{"formula": "Li27Mg6Mn5N22", "sg": "P1", "xc": "r2SCANh", "formation energy [eV per atom]": -0.61}
{"formula": "triclinic SnMoO3", "sg": "P-1", "xc": "r2SCAN+rVV10", "density [g/cm³]": 5.73, "energy above competing phases [meV/atom]": 71, "cohesive energy [eV/atom]": 5.41}
{"formula": "CrIr2O7", "sg": "P21/c", "xc": "r2SCAN+rVV10", "remark": "the magnetic order is undecided", "magnetic moment [μB per atom]": 0.00}
{"formula": "BaPd3Si5", "sg": "P213", "xc": "r2SCAN", "theoretical band gap [eV]": 0.00}
{"formula": "triclinic Au7Sn2C", "sg": "P-1", "xc": "r2SCAN", "formation energy [eV per atom]": -0.01}
{"formula": "Gd2O3", "sg": "R-3c", "xc": "r2SCAN", "magnetic moment [μB per atom]": 0.00}
{"formula": "monoclinic Nb2VO7", "sg": "C2/c", "xc": "r2SCAN+U+rVV10", "density [g/cm³]": 5.19, "energy above competing phases [meV/atom]": 36}
{"formula": "orthorhombic BaGeO2", "sg": "Pbcm", "xc": "r2SCAN", "magnetic moment [μB per atom]": 0.00}
{"formula": "monoclinic ScRh3O6", "sg": "P21/c", "case": "treated as non-magnetic", "xc": "r2SCAN", "theoretical least direct gap [eV]": 1.02}
{"formula": "Sc2Fe2CoRu", "sg": "C2/m", "xc": "r2SCAN", "volume [Å³ per atom]": 15.0}
{"formula": "monoclinic In2VAsSe6", "sg": "P21/m", "xc": "r2SCAN+rVV10", "volume [Å³ per atom]": 24.7}
{"formula": "orthorhombic SrTaSO7", "sg": "Aea2", "xc": "r2SCAN", "volume [Å³ per atom]": 13.9}
{"formula": "Mn5AgGe4", "sg": "P4/nmm", "xc": "r2SCAN", "volume [Å³ per atom]": 16.3}
{"formula": "monoclinic LaMg2MnGaP4", "sg": "Cm", "xc": "r2SCAN+rVV10", "volume [Å³ per atom]": 22.2}
{"formula": "trigonal AlPO4", "sg": "P32", "xc": "r2SCAN", "magnetic moment [μB per atom]": 0.00}
{"formula": "orthorhombic SrCo2NbN3", "sg": "Cmcm", "xc": "r2SCAN", "volume [Å³ per atom]": 15.5}
{"formula": "monoclinic P2O5", "sg": "P21", "xc": "r2SCAN+rVV10", "magnetic moment [μB per atom]": 0.00}
{"formula": "rock-salt GdN", "measured": "formation enthalpy = -331 kJ/mol (rock salt)", "xc": "r2SCAN", "formation energy [eV per atom]": -1.78}
{"formula": "monoclinic Au2RuTe3", "sg": "Pm", "xc": "r2SCAN+rVV10", "magnetic moment [μB per atom]": 0.00}
{"formula": "bunsenite (NiO)", "measured": "ordered moment = 1.9 μB (for Ni)", "xc": "r2SCAN+U+rVV10", "largest atomic moment [μB]": 1.66, "magnetisation [T]": 0.00, "lead of parallel spins over the best other order [meV per magnetic atom]": -112.8}
{"formula": "monoclinic Ag2Se", "sg": "C2/m", "measured": "Ag2Se (orthorhombic, P212121): band gap = 0.15 eV", "xc": "DD-r2SCANH with spin-orbit coupling", "theoretical band gap [eV]": 2.45}
{"formula": "orthorhombic YScF6", "sg": "Pmn21", "xc": "r2SCAN+rVV10", "formation energy [eV per atom]": -4.40}
{"formula": "orthorhombic Ti4MnInGaAl", "sg": "Pmmm", "xc": "r2SCAN", "shear modulus [GPa]": 46, "Young's modulus [GPa]": 121}
{"formula": "tetragonal BeTiN2", "sg": "P-4m2", "xc": "r2SCAN+rVV10", "volume [Å³ per atom]": 9.9}